Compound; Symmetry; System; Theory; Remark; CBM effective mass [m_0]; measured
Ga3P2As; P3m1; -; GLLB-SC; doubtful; 0.20; -
CsRbCl2; P4/mmm; -; PBE+D3(BJ); -; 0.37; -
Cs2RbYF6; Fm-3m; -; LDA; -; 0.45; -
I-gold(I) bromide; I41/amd; (001)-plane biaxial strain: +3%, cell clamped out of plane; PBE+D3(BJ); doubtful; 0.71; -
PtS2; -; sheet, +2% biaxial strain in its plane; GFN1-xTB (tight binding); -; 0.82; -
AlScGa6N8; C2/m; -; PBEsol; -; 0.22; -
BaCaOSe; P4/mmm; at 1.5 GPa; GLLB-SC; -; 0.43; -
AlInN2; Cm; +1.5% (001) biaxial strain; PBEsol; -; 0.16; -
AlB2N2P; Cm; -; rVV10; -; 0.48; -
WMo3S8; Pmm2; -; LDA; doubtful; 0.71; -
ZrSnS4; -; 2D slab, +2% in-plane uniaxial strain perpendicular to the shortest lattice vector, other dimensions fixed; PBE; doubtful: the gap is so narrow that the bands may be inverted; 0.41; -
Li2PbGeS4; I-4; -3% biaxial strain in the (001) plane; PBEsol; -; 0.82; -
Cd8SSe7; Pm; [100], [001] shear strain component = +2.25%; PBEsol; -; 0.06; -
Mg2PCl; P-6m2; -; PBEsol; -; 0.28; -
NaK3S2; Fd-3m; -; LDA; -; 0.30; -
HgP4; P21/c; -; AM05; -; 0.34; -
Ga5P2As3; R3m; -4.5% (0001) biaxial strain; PBEsol; -; 0.33; -
Ge3SiO8; P2; -1% (001) biaxial strain; GLLB-SC; -; 0.32; -
B2S2Te; I41md; -; WC; -; 0.93; -
CuAu-ordered GaAlAs2; P-4m2; -3% uniaxial strain along [100]; PBE+D3(BJ); -; 0.15; -
GaAl2N3; P3m1; uniaxial strain ∥ [0001]: +3%; PBEsol; -; 0.24; -
Lu2Ge2O5; P-3m1; 3 GPa; r²SCAN; -; 0.38; -
AlB2N3; C2/m; -; rev-vdW-DF2; -; 0.64; -
39R-SiC; R3m; +4.5% biaxial strain in the (0001) plane, other dimensions held; GFN1-xTB (tight binding); -; 0.69; unstrained SiC (6H, P63mc): electron mass 0.61 m_e